Calculated properties

rutile GeO$_2$ (P4$_2$/mnm), vacant O site paired with Al on the Ge site, lowest-energy configuration for each charge state by HSE06 (remark: its two charges lie on unlike sites or axes; not checked against measurements) -> thermodynamic transition level ε(+1/-1) relative to the valence band maximum at a hydrostatic volumetric strain of -1.5% 2.962 eV, thermodynamic transition level ε(+1/-1) relative to the valence band maximum at a hydrostatic volumetric strain of +1.5% 2.950 eV, ε(+1/-1) − E$_{VBM}$ at -2% biaxial (001) strain 3.085 eV, ε(+1/-1) − E$_{VBM}$ at +2% biaxial (001) strain 2.865 eV, ε(+1/-1) − E$_{VBM}$ under [100] uniaxial stress at -1% strain 2.979 eV, ε(+1/-1) − E$_{VBM}$ under [100] uniaxial stress at +1% strain 2.947 eV
amorphous In-Ga-Zn oxide (In:Ga:Zn = 3:1:1), In atom (bonded to 6 O; 3.98 Å from the defect) at an O vacancy (charge 0; the missing O was bonded to 2 In, 1 Ga and 1 Zn; nearest metals Ga at 1.4 Å, In at 2.0 Å, In at 2.2 Å, Zn at 2.6 Å and Ga at 3.2 Å) by HSE06 on r2SCAN geometries (remark: such values missed their lab check, which had only other elements; a learned potential made the glass; it may ionize in a larger cell) -> C_Q (e²qQ/h) of ¹¹⁵In 224 MHz
single nitrogen vacancy near the interface of fully strained Al$_{0.25}$Ga$_{0.75}$N on (0001)-oriented GaN, 1.6 Å into the Al0.25Ga0.75N from interface 2, the N face, (000-1), of GaN against Al0.25Ga0.75N by TASK (remark: one site in one model; one charge is only metastable; the same calculation in HSE06 missed its lab check) -> trap energy E$_T$ − E$_V$ for the +3/+1 transition, with respect to the GaN valence band -0.09 eV, trap energy E$_T$ − E$_V$ for the +2/+1 transition, with respect to the GaN valence band -0.18 eV
wurtzite AlN (P6$_3$mc), Y on the Al site paired with C on the N site, charge 0, spin 1/2, about C3v symmetry, nucleus: Al with 3 N at 1.88 to 1.89 Å and 1 C at 1.94 Å, 1.94 Å from the atom with the most spin, mean of 3 alike by DD-PBE0 on HSE06 geometries -> quadrupole coupling constant C$_Q$(²⁷Al) -2.92 MHz, net spin within the atom's Voronoi cell 0.006 electrons
polar orthorhombic (Pca21) HfO$_2$ with Si on 3.12% of the cation sites and Ti on 3.12% of the cation sites, zero stress, single Hf$_{30}$SiTiO$_{64}$ SQS cell, homogeneous polarization switching with polar and spacer layers interchanged by r2SCAN+rVV10 (remark: not checked against measurements) -> ferroelectric switching barrier 51.1 meV per formula unit, relative energy of the reversed state (initial state = 0, dopants not redistributed) 0.2 meV per formula unit, P$_s$ along c (ΔP/2) 47.9 μC/cm²
amorphous indium gallium zinc oxide with an atomic ratio of In:Ga:Zn = 1:4:1, In atom (neighbours O at 2.07, 2.16, 2.18, 2.21 and 2.32 Å; H at 1.85 Å; nearest metal Ga at 3.02 Å; 1.85 Å from the defect) at interstitial H (charge -1; as H on metal; nearest metals In at 1.9 Å, Ga at 1.9 Å, Zn at 2.6 Å, Ga at 2.8 Å and Zn at 3.1 Å) by LAK on r2SCAN geometries (remark: such values missed their lab check, which had only other elements; a learned potential made the glass; usually not the lowest form at this charge; includes a lasting rearrangement of the glass) -> C_Q (e²qQ/h) of ¹¹⁵In -146 MHz, EFG asymmetry parameter η 0.60
CaF2(111), reaction CaI* + F* + HI(g) → CaI2* + HF(g) at a top Ca atom (originally bonded to 7 F), 1.52 nm² cell by RPBE//r2SCAN+rVV10 (remark: not checked against measurements; a state may be metastable) -> reaction energy of the ligand uptake step 0.33 eV
single aluminum vacancy near the interface of fully strained Al$_{0.5}$Ga$_{0.5}$N on (0001)-oriented GaN, 1.6 Å from interface 1 toward the Al$_{0.5}$Ga$_{0.5}$N interior, Ga-face ((0001)) GaN abutting Al$_{0.5}$Ga$_{0.5}$N, 4 N neighbour shell by HISS (remark: one site in one model; shallow levels aren't counted; the defect moves or rebonds away from this site; a broken-symmetry spin state) -> stable charge state at the VBM of GaN 4 e, stable charge state at the CBM of GaN -3 e
MgCp2 adsorbed on GaN(0001), with OH on three in four of the top Ga atoms and H2O on the rest, coverage 0.95 per nm², intact by HSE06-D3//r2SCAN+rVV10 (remark: not checked against measurements; partly dissociated, with a bond stretched by over 18%; the gap nearly closes, so it's sensitive to the cell and method; the slab has an unscreened polarization field; the surface is metastable, as it has a lower form; a bond of the surface opens) -> adsorption energy (negative if bound) -1.08 eV
amorphous indium gallium zinc oxide with an atomic ratio of In:Ga:Zn = 5:1:3, Ga atom (bonded to 5 O at 1.81 to 2.20 Å), defect-free quenched configuration #6 by HSE06 on r2SCAN geometries (remark: such values missed their lab check; a learned potential made the glass; the sign means little, as η is near 1) -> ⁷¹Ga QCC (C_Q) -23.8 MHz
amorphous indium gallium oxide with an atomic In:Ga ratio of 3:1, O atom (bonded to 1 In and 2 Ga; 2.91 Å from the defect) at an O vacancy holding one H (charge -1; as H on metal; the missing O was bonded to 2 In and 2 Ga; nearest metals Ga at 1.8 Å, In at 2.3 Å, In at 2.6 Å, Ga at 3.4 Å and Ga at 3.5 Å) by LAK on r2SCAN geometries (remark: such values missed their lab check; a learned potential made the glass; the structure isn't a minimum in HSE06; it may ionize in a larger cell; metals trap two of the electrons, and in HSE06 such forms are almost never as stable as charge +1; includes a lasting rearrangement of the glass) -> ¹⁷O quadrupolar coupling constant C_Q 3.54 MHz
HfO$_2$/SiO$_2$ dielectric stack on the (001) surface of Si$_{0.5}$Ge$_{0.5}$ constrained in plane to the Si lattice constant, Ge atom (bonded to 3 Si at 2.37 to 2.40 Å and 1 Ge at 2.40 Å; 6.1 Å from the defect's centre; 7.4 Å into the Si0.5Ge0.5 from the Si0.5Ge0.5/SiO2 interface at the channel's upper face) at interstitial H (charge -1; 7.2 Å into the Si0.5Ge0.5 from the Si0.5Ge0.5/SiO2 interface at the channel's upper face) in a stack by HSE06 (remark: one small model of the interface; the alloy is an ordered stand-in) -> ground-state IAO charge of Ge -0.07 e
non-crystalline InGaZnO$_4$ formed by cooling at 270 kelvin per picosecond, O atom (bonded to 2 In, 1 Ga and 1 Zn; 3.53 Å from the defect) at an O vacancy with one H 3.5 Å away (charge -1; as H on metal; the missing O was bonded to 1 In and 3 Zn; the metals nearest to the vacant site are In at 1.6 Å, In at 1.8 Å, Zn at 2.0 Å, Zn at 3.6 Å and In at 3.9 Å) by r2SCAN (remark: not checked against measurements; a learned potential made the glass; metals trap two of the electrons, and in HSE06 such forms are almost never as stable as charge +1; includes a lasting rearrangement of the glass; without the cell's charged background, about 0.2 eV higher per unit of positive charge; with the core hole its sign may differ) -> initial-state ΔBE(O 1s) vs. the O mean in the defect-free film 0.42 eV, initial-state oxygen 1s core-electron binding energy minus that of the same atom without the defect -0.13 eV
a-SiO$_2$ (4.1 OH/nm²), reaction O-H* + O-Al(acac)2* → (O)2Al(acac)* + Hacac (later ligand exchange; following O-H* + Al(acac)3 → O-Al(acac)2* + Hacac; the grafted Al is bonded to one O of the surface), computational cell spanning 1.45 nm^2 by r2SCAN+rVV10 (remark: this method missed its lab check on barriers; may be largely strain; one patch of a glass that a learned potential made) -> activation energy E$_a$ 1.36 eV, backward activation energy from the adsorbed product complex 0.28 eV, maximum rise in energy from any state to a later one on the full reaction and desorption profile 1.91 eV
gas-phase proton-transfer reaction ReF$_6$ + CH$_3$OH → Re(CH$_3$O)F$_5$ + HF by ωB97X-D3(BJ) -> r_Re–O (new bond in product 1) 1.78 Å, MBO(Re–O) for the new bond in the first product 1.37, partial atomic charge (Hirshfeld) on Re in product 1 0.86 e, r(H–F) for the bond formed in the second product 0.93 Å, Mayer bond order of the second product's new hydrogen–fluorine bond 0.97
4H-SiC (P63mc), As on Si's site next to Sc on Si's site, on the hexagonal site of Si and the quasi-cubic site of Si, net spin 1 μB at charge +1 and 0 μB at charge 0 by DD-r2SCAN + one-dimensional multiphonon theory with HSE06 coupling (remark: such values missed their lab check badly, and real capture can be far faster) -> hole-capture cross section of the 0 charge state at 300 K, direct multiphonon process 2.3e-14 cm²